DFT results

At the DFT (PBE) level, Pd2MnIn in I4/mmm shows an enthalpy of formation of -0.37 eV per atom.
At the DFT (r2SCAN) level, tetragonal BaReIr₅P₂ in I4/mmm (no spin) shows an enthalpy of formation of -0.61 eV per atom.